Calculated properties

Crystal; Case; Functional; Remark; Result
clean (110) surface of tungsten; inhibitor layer of (diethylamino)trimethylsilane (bound by SiMe3(NEt2) → SiC7H18N* + ½ H2), surface cell area 1.48 nm²; RPBE//r2SCAN+rVV10; r2SCAN+rVV10 missed its lab check on layers' densities and losses; "coverage-dependent reaction energy per added molecule (0 to 0.7 molecules per nm²) 0.79 eV; coverage-dependent reaction energy per added molecule (0.7 to 1.3 molecules per nm²) 0.97 eV; coverage-dependent reaction energy per added molecule (1.3 to 2 molecules per nm²) 1.96 eV"
bare Ru(0001); inhibitor layer of 1,2,4-triazole (bound by triazole → C2H3N3*), 1.57 nm² cell; r2SCAN+rVV10; this method missed its lab check on layers' densities and losses; coverage-dependent reaction energy per added molecule (3.8 to 4.4 molecules per nm²) -1.76 eV
pristine (111) facet of Cu; ordered monolayer of the amine C8H19N (R-NH2 → RNH2*, R = octyl); BEEF-vdW on rev-vdW-DF2 geometries; "not checked against measurements; a small difference, which magnifies errors; at one density or more, not every molecule is bonded to the surface"; differential reaction energy per molecule from 4.55 to 5.21 molecules/nm² (negative = favorable) -1.1 eV
(-111) face of bare monoclinic HfO2; ordered monolayer of the thiol C11H24OS (R-SH → RS* + H*, R = 11-hydroxyundecyl, H* on a surface anion); optB88-vdW on rev-vdW-DF2 geometries; "not checked against measurements; a small difference, which magnifies errors; at one density or more, protons moved, so the layer isn't quite the equation's product"; differential reaction energy per molecule from 2.29 to 4.58 molecules/nm² (negative = favorable) -2.3 eV
methylated amorphous SiO2 (a model of SiOCH), with 2.8 Si-CH3 and 1.4 OH per nm²; inhibitor layer of octylphosphonic acid (bound by OctPO3H2 + OH* → PC8H18O3* + H2O), 1.45 nm² cell; r2SCAN+rVV10; "this method missed its lab check on layers' densities and losses; another form might fill its gaps; one patch of a glass that a learned potential made; the slab may have a lower form"; "coverage-dependent reaction energy per added molecule (0 to 0.7 molecules per nm²) -0.68 eV; coverage-dependent reaction energy per added molecule (0.7 to 1.4 molecules per nm²) 0.21 eV"
clean (110) surface of molybdenum; inhibitor layer of 1,3-diisopropylimidazol-2-ylidene (bound by IiPr → C9H15N2* + ½ H2), surface cell area 1.54 nm²; rev-vdW-DF2//r2SCAN+rVV10; "r2SCAN+rVV10 missed its lab check on layers' densities and losses; its electronic state is in doubt"; coverage-dependent reaction energy per added molecule (2 to 2.6 molecules per nm²) 1.11 eV
bare amorphous Al2O3 surface; inhibitor layer of aniline (bound by aniline → C6H6N* + H*), surface cell area 1.11 nm²; optB88-vdW//r2SCAN+rVV10; "r2SCAN+rVV10 missed its lab check on layers' densities and losses; one patch of a glass that a learned potential made"; "coverage-dependent reaction energy per added molecule (0 to 0.9 molecules per nm²) -1.91 eV; coverage-dependent reaction energy per added molecule (0.9 to 1.8 molecules per nm²) -1.39 eV; coverage-dependent reaction energy per added molecule (1.8 to 2.7 molecules per nm²) -1.46 eV; coverage-dependent reaction energy per added molecule (2.7 to 3.6 molecules per nm²) -0.92 eV"
anatase-type TiO2 with a clean exposed (101) plane; ordered monolayer of the alcohol C12H26O (R-OH → RO* + H*, R = dodecyl, H* on a surface anion); optB88-vdW on rev-vdW-DF2 geometries; "not checked against measurements; a small difference, which magnifies errors; at one density or more, protons moved, so the layer isn't quite the equation's product"; "differential reaction energy per molecule from 2.58 to 3.45 molecules/nm² (negative = favorable) -2.3 eV; differential reaction energy per molecule from 3.45 to 5.17 molecules/nm² (negative = favorable) -2.5 eV"